formula, system, theory, remark, "E_th (thermochemical, 0 K) [eV]"
the gas-phase dissociative electron attachment e⁻ + PH(tBu) → PH + tBu⁻, -, B2GP-PLYP-D3(BJ)//ωB97X-D3(BJ), not checked against measurements, 2.67
Cl⁻ + RhH⁺ ion-pair channel of gas-phase RhHCl under electron impact, -, r2SCAN-D4//ωB97X-D3(BJ), not checked against measurements, 8.42
reaction CoH(CO)(g) + e⁻ → Co(CO)⁻(g) + H(g), -, r2SCAN-D4//ωB97X-D3(BJ), not checked against measurements, 1.97
the gas-phase dissociative electron attachment e⁻ + Ta(O)H(OiPr)2 → Ta(O)H(OiPr)⁻ + OiPr, -, r2SCAN-D4//ωB97X-D3(BJ), not checked against measurements, 4.33
reaction GaCl2(PH3)(g) + e⁻ → GaCl(PH3)⁻(g) + Cl(g), -, ωB97M-V//ωB97X-D3(BJ), not checked against measurements, 2.10
"dissociative electron ionisation of an isolated CF3CHF molecule into C2HF3⁺, atomic fluorine and 2 outgoing electrons", "parent molecule: 1,2,2,2-tetrafluoroethyl radical", PBE0-D3(BJ)//ωB97X-D3(BJ), not checked against measurements, 12.70
the gas-phase dissociative ionization e⁻ + RuO2(OH) → RuO2 + OH⁺ + 2 e⁻, -, PBE0-D3(BJ)//ωB97X-D3(BJ), not checked against measurements, 16.21
dissociative electron capture by gaseous NiCl(OH) to give Ni(OH) + Cl⁻, -, CCSD(T)//ωB97X-D3(BJ), not checked against measurements; spin-contaminated, 0.76
the gas-phase dissociative electron attachment e⁻ + GaMe2(NiPr2) → GaMe2⁻ + NiPr2, -, r2SCAN-D4//ωB97X-D3(BJ), not checked against measurements, 2.20
gas-phase dissociative electron attachment e⁻ + SiH2(iPr) → SiH2⁻ + iPr, -, B2GP-PLYP-D3(BJ)//ωB97X-D3(BJ), not checked against measurements, 1.44
I⁺ fragment ion production via e⁻ + RuO2I → RuO2 + I⁺ + 2e⁻ in the gas phase, -, r2SCAN-D4//ωB97X-D3(BJ), "not checked against measurements; includes a large, rough spin-orbit shift", 13.22
gas-phase dissociative ionization e⁻ + SeH(OtBu) → SeH⁺ + OtBu + 2 e⁻, -, r2SCAN-D4//ωB97X-D3(BJ), not checked against measurements, 11.87
the gas-phase dissociative ionization e⁻ + Ta(NtBu)Br3 → Ta(NtBu)Br2⁺ + Br + 2 e⁻, -, PBE0-D3(BJ)//ωB97X-D3(BJ), not checked against measurements, 11.75
gas-phase dissociative ionization e⁻ + Si(OH)(OEt)3 → Si(OH)(OEt)2 + OEt⁺ (rearranged) + 2 e⁻, -, PBE0-D3(BJ)//ωB97X-D3(BJ), not checked against measurements, 11.41
gas-phase dissociative ionization e⁻ + Rh(acac)3 → Rh(acac)2⁺ + acac + 2 e⁻, acac: acetylacetonato, ωB97M-V//ωB97X-D3(BJ), not checked against measurements; a ground state's spin is unsure, 10.37
gas-phase dissociative ionization e⁻ + Ru(allyl)(CO)2 → Ru(allyl)(CO)⁺ + CO + 2 e⁻, -, B2GP-PLYP-D3(BJ)//ωB97X-D3(BJ), not checked against measurements, 9.12